crystal & space group & case & method & remark & result \\
\hline
Fe$_3$Pd$_5$ & Cmmm & neutral vacant Pd site (site 1 of 3), iron-rich, 32 atoms/cell & DFT-PBEsol & - & defect formation energy 1.74 eV \\
InAl$_4$N$_2$P$_3$ & R3m & - & DFT (LDA) & doubtful: it includes the strain energy of another functional's geometry & energy of formation -0.59 eV per atom \\
InGaP$_2$ & P4/mmm & - & DFT-r2SCAN & - & density of states within about 0.4 eV of the Fermi level 0.434 states/eV per atom; energy of mixing from InP and GaP in the Fm-3m structure 52.00 meV/atom \\
(11-20) Nb$_4$InB$_2$P surface & P-6m2 & 8.2-Å-thick slab & DFT-r2SCAN & - & surface energy 2.73 J/m² \\
PdTe4 & Pmna & P substituting for Te (4-fold site), 1 in 32 & HSE06+D3(BJ) & doubtful: it includes the strain energy of another functional's geometry & substitution energy 0.71 eV \\
(100) Y$_4$Al$_2$O surface & I4/mmm & 11.4-Å-thick slab & DFT-HSE06 & doubtful: it includes the strain energy of another functional's geometry & surface energy 1.19 J/m² \\
SrLaAgIn & F-43m & - & DFT-r2SCAN & - & lattice constant a 7.867 Å; density 6.129 g/cm³; mean distance to the nearest neighbour 3.406 Å; shortest distance between two atoms 3.406 Å \\
(110) MgZrRhZn surface & F-43m & 9.1-Å-thick slab & WC & doubtful: it includes the strain energy of another functional's geometry & surface energy 1.55 J/m² \\
Sr$_4$Ag & R-3m & substitutional Pd on the Ag site, substituted fraction x = 1/7 & DFT-r2SCAN & - & substitution energy -1.13 eV \\
(11-20) RbLaSe$_2$ surface & R-3m & 17.6-Å-thick slab & DFT-PBEsol & - & surface energy 0.58 J/m² \\
Ti$_2$RhPtCu$_2$Al$_2$ & P-4m2 & neutral vacant Cu site (site 2 of 2), 32 atoms per supercell & vdW-DF-cx & - & density of states within about 0.4 eV of the Fermi level 0.609 states/eV per atom \\
(110) Pd$_4$NiIn$_5$ surface & P4/mmm & 9.1-Å-thick slab & DFT (LDA) & - & work function 4.63 eV \\